DFT results

[r²SCAN] Ta4VMo5 (space group P4/mmm): Ta 5d projected DOS at the Fermi level (states/eV per Ta atom) = 0.37, V 3d projected DOS at the Fermi level (states/eV per V atom) = 0.75, Mo 4d projected DOS at the Fermi level (states/eV per Mo atom) = 0.60
[r²SCAN] AgPoF6 (space group Fm-3m): minimum polonium–fluorine bond distance d_min = 2.10 Å, minimum silver–fluorine bond distance d_min = 2.24 Å
[r²SCAN+rVV10] Bi3Te (space group Pmm2): volume-specific absorption cross-section σ_abs/V of a small sphere in H₂O (400–700 nm) = 5.7 μm²/μm³, volume-specific absorption cross-section σ_abs/V of a small sphere in H₂O (700–1350 nm) = 0.94 μm²/μm³
[HSE] GaAlSeS (space group P3m1): theoretical E_gap = 2.09 eV
[r²SCAN] NaMg4Os2H13 (space group P63/mmc): hull distance = 0.0 meV/atom, cohesive energy per atom = 3.12 eV/atom, density = 4.65 g cm⁻³, formation enthalpy with spin-orbit coupling = -0.390 eV/atom
[r²SCAN] CaYIn (space group P63/mmc): real part of the dielectric function at 633 nm = -8.2, imaginary part of the dielectric function at 633 nm = 19
[r²SCAN] ScMn3B2 (space group P6/mmm): plasma frequency = 3.77 eV, square root of the mean-square Fermi velocity = 3.71 ×10⁵ m/s, bulk resistivity × electron mean free path = 14.1 ×10⁻¹⁶ Ω m², minimum plasma energy ħω_p = 2.77 eV, largest principal plasma frequency = 5.24 eV, resistivity × MFP along the best axis = 8.19 ×10⁻¹⁶ Ω m²
[r²SCAN] Nd6WO12 (space group R-3) (remark: 4f levels left out): hull distance = 0.0 meV/atom, density = 7.14 g cm⁻³, formation enthalpy with spin-orbit coupling = -3.427 eV/atom; vs experiment: Nd6WO12 (phase not stated): formation enthalpy = -6466 kJ/mol
[r²SCAN] YRuZn4 (space group F-43m): V/N = 15.4 Å³ per atom
[r²SCAN+rVV10] Li2SeBr6 (space group P-31m): minimum selenium–bromine bond distance d_min = 2.59 Å, minimum lithium–bromine bond distance d_min = 2.69 Å
[r²SCAN+U] Mg8V5O16 (space group P1): electron DOS mass mde = 24 m_e, conduction band effective density of states Nc at 300 K = 2.9e+21 cm^-3, energy difference from the first conduction band to the next with the same spin = 0.17 eV, density-of-states mass md* for holes = 21 m_e, 300 K effective density of valence-band states NV = 2.4e+21 cm^-3, energy offset ΔE to the next same-spin valence band = 0.01 eV
[r²SCAN] YRuAl (space group Pnma): reflectivity (450 nm) = 60 %, reflectivity (550 nm) = 65 %, reflectivity (633 nm) = 65 %, reflectivity (650 nm) = 65 %
[r²SCAN] Sc4SiSe3 (space group P2/c): bulk elastic modulus = 82 GPa
[r²SCAN] Ce5Si3 (space group P63/mcm): ρλ along the worst axis = 69.5 ×10⁻¹⁶ Ω m², transport spin polarisation = 39 %
[r²SCAN] Sc2NiRh5B2 (space group P4/mbm): electric field gradient (EFG) Vzz at scandium nuclei = -1.92 ×10²¹ V/m², electric field gradient asymmetry η at the scandium nucleus = 0.85, modulus of the scandium nuclear quadrupole coupling e²Qq/h = 10.2 MHz, position of the highest-frequency peak in the scandium NQR spectrum = 2.02 MHz, electric field gradient (EFG) Vzz at nickel nuclei = 8.18 ×10²¹ V/m², electric field gradient asymmetry η at the nickel nucleus = 0.00
[r²SCAN] CaCu3Ga5 (space group Cmcm): V/N = 17.1 Å³ per atom